Calculated properties

Sn–N bond breaking by HF2⁻(aq) in the SnF3-NHSn(OH)3 cluster model of an oxidized Sn nitride surface, 3 further explicit waters, etchant at 1 mol/L, a path on which the metal first binds the new group by PBE0-D3(BJ)/SMD//B3LYP-D4 (remark: this method missed its lab check; the change with temperature is unreliable; the metal has fewer neighbors than in many solids, so may react far more easily than its film; the metal may hold too few waters; ωB97M-V's barriers on metals are below measured ones; forms with a further bridge, which can be much lower, were left out) -> log10 of the per-bond transition state theory rate in s⁻¹ at 80 °C in 1 M etchant -4.6
the aqueous cleavage of the Si-N bond of Si(NH2)2(OH)-NHSiH3 (a cluster model of silicon nitride) by HF, 4 further explicit waters, etchant at 1 mol/L, associative path by LC-ωPBE-D3(BJ)/SMD//B3LYP-D4 (remark: this method missed its lab check; the change with temperature is unreliable; probably overstates the barrier, as another protonated group would leave first; ωB97M-V's Si-N barriers are far below those from measured etch rates) -> log10 of the per-bond transition state theory rate in s⁻¹ at 80 °C in 1 M etchant 5.2
Si-O bond cleavage in Si(OH)3-OH by HF2⁻ in aqueous solution, 6 further explicit waters, etchant at 1 mol/L, associative path by LC-ωPBE-D3(BJ)/SMD//B3LYP-D4 (remark: this method missed its lab check; the change with temperature is unreliable) -> log10 of the per-bond transition state theory rate in s⁻¹ at 80 °C in 1 M etchant 3.2
aqueous reaction Si(NHSiH3)F2-NHSiH3 + H2F3⁻ (Si–N scission, SiN_x cluster model), 3 further explicit waters, etchant at 1 mol/L, associative path by ωB97M-V/C-PCM//B3LYP-D4 (remark: this method missed its lab check; the change with temperature is unreliable; rough, as its top isn't a saddle; ωB97M-V's Si-N barriers are far below those from measured etch rates) -> log10 of the per-bond transition state theory rate in s⁻¹ at 80 °C in 1 M etchant 3.3
Si–O bond cleavage in Si(OSiH3)F2-OSiH3 (a cluster model of SiO2) by HF2⁻ in aqueous solution, 2 further explicit waters, etchant at 1 mol/L, associative path by LC-ωPBE-D3(BJ)/SMD//B3LYP-D4 (remark: this method missed its lab check; the change with temperature is unreliable) -> log10 of the per-bond transition state theory rate in s⁻¹ at 80 °C in 1 M etchant 5.7
Si–O bond cleavage in Si(OSiH3)2F-OSiH3 (a cluster model of SiO2) by OH⁻ in aqueous solution, 3 further explicit waters, etchant at 1 mol/L, associative path by r2SCAN-D4/SMD//B3LYP-D4 (remark: this method missed its lab check; the change with temperature is unreliable) -> log10 of the per-bond transition state theory rate in s⁻¹ at 80 °C in 1 M etchant 5.9
Si nitride Si-N scission by HF (Si(NH2)3-NH2 cluster, aqueous phase), 6 further explicit waters, etchant at 1 mol/L, associative path by r2SCAN-D4/SMD//B3LYP-D4 (remark: this method missed its lab check; the change with temperature is unreliable; ωB97M-V's Si-N barriers are far below those from measured etch rates) -> log10 of the per-bond transition state theory rate in s⁻¹ at 80 °C in 1 M etchant 9.0
the aqueous cleavage of the Si-O bond of Si(OH)2F-OSiH3 (a cluster model of SiO2) by HF, 4 further explicit waters, etchant at 1 mol/L, associative path by LC-ωPBE-D3(BJ)/SMD//B3LYP-D4 (remark: this method missed its lab check; the change with temperature is unreliable) -> log10 of the per-bond transition state theory rate in s⁻¹ at 80 °C in 1 M etchant 4.9
oxidation of the Ge–Si bond in the SiGe cluster model Ge(SiH3)(OH)F-SiH3 by H2O2 in aqueous solution, 3 further explicit waters, etchant at 1 mol/L, multistep oxidation by PBE0-D3(BJ)/SMD//B3LYP-D4 (remark: this method missed its lab check; the change with temperature is unreliable; rough, as its top isn't a saddle; ωB97M-V's barriers for Ge and SiGe are far above those from measured etch rates) -> log10 of the per-bond transition state theory rate in s⁻¹ at 80 °C in 1 M etchant 1.3
aqueous-phase rupture of the Si-H bond of the Si model Si(SiH3)F2-H by HF2⁻ accompanied by NH4⁺, 3 further explicit waters, etchant at 1 mol/L, its parts already together, associative path by LC-ωPBE-D3(BJ)/SMD//B3LYP-D4 (remark: this method missed its lab check; the change with temperature is unreliable) -> log₁₀(k_TST/s⁻¹) per bond (80 °C, [preassociated etchant] = 1 M) 5.3
aqueous cleavage of the Ge-O bond of Ge(GeH3)3-OH (a cluster model of germanium) by F⁻, 3 further explicit waters, etchant at 1 mol/L, associative path by ωB97M-V/C-PCM//B3LYP-D4 (remark: this method missed its lab check; the change with temperature is unreliable; rough, as its top isn't a saddle) -> log10 of the per-bond transition state theory rate in s⁻¹ at 80 °C in 1 M etchant 0.2
Ta2O5 etching by aqueous HF2⁻ plus NH4⁺ (cluster TaO(OH)2-OTaO(OH)2, Ta-O bond broken), 3 further explicit waters, etchant at 1 mol/L, its parts already together, a path on which the metal first binds the new group by LC-ωPBE-D3(BJ)/SMD//B3LYP-D4 (remark: this method missed its lab check; the change with temperature is unreliable; rough, as its top isn't a saddle; the metal has fewer neighbors than in many solids, so may react far more easily than its film; the metal may hold too few waters; ωB97M-V's barriers on metals are below measured ones; forms with a further bridge, which can be much lower, were left out) -> log₁₀(k_TST/s⁻¹) per bond (80 °C, [preassociated etchant] = 1 M) 3.7
aqueous cleavage of the Si-H bond of Si(OSiH3)(SiH3)2-H (a cluster model of silicon's native oxide) by acid hydrolysis with H3O⁺, 3 further explicit waters, etchant at 1 mol/L, direct path with no adduct by DLPNO-CCSD(T)/CBS//B3LYP-D4 plus ωB97M-V/SMD solvation (remark: this method missed its lab check; the change with temperature is unreliable; a structure keeps a stray imaginary mode; probably too high, as the hydronium must stay beside the bond) -> log10 of the per-bond transition state theory rate in s⁻¹ at 80 °C in 1 M etchant -9.6, log10 of the per-bond transition state theory rate in s⁻¹ at 160 °C in 1 M etchant -7.3
the aqueous cleavage of the Si-C bond of Si(OH)3-C6H5 (a cluster model of a low-k film, as made or after a plasma) by water, 3 further explicit waters, in pure water, direct path with no adduct by r2SCAN-D4/SMD//B3LYP-D4 (remark: this method missed its lab check; the change with temperature is unreliable) -> log10 of the per-bond transition state theory rate in s⁻¹ at 80 °C in pure H2O -9.7, log10 of the per-bond transition state theory rate in s⁻¹ at 160 °C in pure H2O -7.3
Si nitride Si-N scission by H3PO4 (Si(NH2)2F-NHSiH3 cluster, aqueous phase), 6 further explicit waters, etchant at 1 mol/L, associative path by PBE0-D3(BJ)/SMD//B3LYP-D4 (remark: this method missed its lab check; the change with temperature is unreliable; probably overstates the barrier, as another protonated group would leave first; ωB97M-V's Si-N barriers are far below those from measured etch rates) -> log10 of the per-bond transition state theory rate in s⁻¹ at 160 °C in 1 M etchant 8.3
oxidation of the Al–As bond in the AlAs cluster model AlCl2(H2O)-AsH2 by Br2 in aqueous solution, 3 further explicit waters, etchant at 1 mol/L, multistep oxidation by PBE0-D3(BJ)/SMD//B3LYP-D4 (remark: this method missed its lab check; the change with temperature is unreliable; rough, as its top isn't a saddle; the metal has fewer neighbors than in many solids, so may react far more easily than its film; the metal may hold too few waters; ωB97M-V's barriers on metals are below measured ones) -> log10 of the per-bond transition state theory rate in s⁻¹ at 80 °C in 1 M etchant 12.2